Calculated properties

At the r²SCAN level, Ti2TaSi2 (space group P4/mbm) shows a G-modulus of 117 GPa and a modulus of elasticity of 287 GPa.
According to r²SCAN, a neutral Zn-site vacancy (V_Zn) in CsYZnTe3 (space group Cmcm) (Zn-rich chemical potentials) has an energy of formation of 2.40 eV.
According to r²SCAN, WMo2NiB3 (space group Cmcm) has an atomic volume of 10.2 Å3/atom.
At the HSE06 level, TiSn(BO3)2 (space group R-3) shows a calculated E_gap of 3.08 eV.
According to r²SCAN, Pd6CuSn2 (space group C2/m) has a calculated E_gap of 0.00 eV.
At the r²SCANh level, ordered Cu2Sn0.125Si0.875Se2S (space group Pm) shows a magnetization M of 0.00 μB/atom.
At the r²SCAN+rVV10 level, Hf2CS MAX phase (space group P6_3/mmc) shows a formation energy per atom of -1.53 eV atom⁻¹.
According to r²SCAN, K3Au3Sb2 (space group R-3m) has a formation energy per atom of -0.55 eV atom⁻¹.